First-principles data

O-vacancy defect close to the Al2O3 (amorphous)/ZnO(11-20) heterointerface, 0.5 Å into the ZnO from interface 1, at a site bonded to 1 Al + 3 Zn, Fermi level at the VBM of ZnO, against O2 molecules
functional: HSE06
remark: one site in one model; not checked against measurements
formation energy (q = +2): 0.41 eV
formation energy (q = +1): 2.73 eV
formation energy (q = 0): 4.66 eV

SiHI2 adsorbed on the I-precovered Si-terminated C54-TiSi2(111) surface (5.9 I/nm²), 1.36 nm² of surface per periodic cell
functional: RPBE//rev-vdW-DF2
remark: the same calculation in rev-vdW-DF2 missed its lab check on clean surfaces; the surface itself rearranges; the layer rearranges into a higher form than its reference, and a lower one may exist; the layer has a lower arrangement that the search missed
formation energy relative to HI(g), SiH4(g) and H2(g): -0.06 eV
coverage-induced change in adsorption energy from the clean surface (positive if weaker): 1.41 eV

interstitial C near the nitrided SiO2/4H-SiC(11-20) interface, 0.9 Å into the amorphous SiO2 from interface 2, bonded to 1 N at charge +2, bonded to 1 H + 1 O + 2 Si at charge -2, Fermi level at the VBM of 4H-SiC, against graphite
functional: HSE06
remark: one site in one model; includes a wider rearrangement of the stack; the defect moves or rebonds away from this site; not checked against measurements
formation energy (q = -2): 11.02 eV

HCOO on (CH3)3CN-precovered Mo(321) (3.0 (CH3)3CN/nm²), 1.67 nm² of surface per periodic cell
functional: r2SCAN+rVV10//rev-vdW-DF2
remark: the same calculation in rev-vdW-DF2 missed its lab check on clean surfaces; the layer rearranges into a higher form than its reference, and a lower one may exist; the layer has a lower arrangement that the search missed; the search may have missed a lower arrangement of the layer
formation energy relative to H2O(g), CH4(g) and H2(g): -0.21 eV

CH2OH adsorbed on Ru(0001) precovered with 1.3 hfac per nm², 1.59 nm² cell, hfac: hexafluoroacetylacetonate
functional: optB88-vdW//rev-vdW-DF2
remark: the same calculation in rev-vdW-DF2 missed its lab check on clean surfaces
formation energy relative to CH4(g), H2O(g) and H2(g): 0.45 eV

O vacancy close to the GaN(0001)/HfO2 interface, interface 1, GaN (0001) (Ga face)/amorphous HfO2, d = 3.3 Å into the HfO2, site bonded to 4 Hf atoms, Fermi level at the VBM of GaN, against O2 molecules
functional: HSE06
remark: one site in one model; the defect moves or rebonds away from this site; a lower structure may be missing; not checked against measurements
formation energy (q = +2): -2.22 eV

cyclic CCHCH2CH2CHCHCH2CH adsorbed on the Pt(111) surface
functional: rev-vdW-DF2
remark: this method missed its lab check
formation energy ΔEf with respect to gaseous CH4 and H2: 6.62 eV

nitrogen on the oxygen site near the interface of a-Al2O3 on a-InGa3Zn2O8, 6.3 Å into the amorphous InGa3Zn2O8 from interface 1, at a site bonded to 1 Ga + 2 In + 1 Zn, Fermi level at the VBM of amorphous InGa3Zn2O8, against N2 molecules and O2 molecules
functional: r2SCAN
remark: one site in one model; includes a wider rearrangement of the stack; its depth differs with its charge; not checked against measurements
formation energy (q = +2): 2.37 eV

interstitial oxygen near the SiO2-on-Si0.5Ge0.5(001) interface, Si0.5Ge0.5 strained to Si, 0.9 Å into the Si0.5Ge0.5 from interface 2, bonded to 1 Ge + 1 Si at charge 0, bonded to 2 Si at charge -2, Fermi level at the VBM of Si0.5Ge0.5, against O2 molecules
functional: HISS
remark: one site in one model; its rebonding leaves an atom further out short of a bond; its depth differs with its charge; not checked against measurements
formation energy (q = -1): -1.34 eV
formation energy (q = -2): -0.27 eV

Ni(CH3C(CH2)CH3)Cl adsorbed on Al-terminated NiAl(100)
functional: RPBE//rev-vdW-DF2
remark: the same calculation in rev-vdW-DF2 missed its lab check; a bond is so stretched that an adsorbate may be little more than its pieces
formation energy (reference phases: Ni(s), CH4(g), HCl(g), H2(g)): 1.36 eV

indium on the hafnium site near the interface of a-HfO2 on a-InGaZn4O7, in a-HfO2 at 0.6 Å from interface 2, site with 7 bonds to O, EF set at the a-InGaZn4O7 valence-band edge, against tetragonal In and hcp Hf phases
functional: HSE06
remark: one site in one model; not converged with the cell's size; a hybrid's energy for a metal is a doubtful reference; not checked against measurements
formation energy (q = +1): 6.02 eV
formation energy (q = 0): 8.02 eV
formation energy (q = -1): 9.01 eV

interstitial O near the SiO2/Si(111) interface, 0.6 Å inside the Si at interface 1, bonds to 2 Si in the 0 charge state and to 2 Si in the -2 charge state, Fermi level at Si VBM, against molecular O2
functional: HISS
remark: one site in one model; its rebonding leaves an atom further out short of a bond; not checked against measurements
formation energy (q = -1): 0.06 eV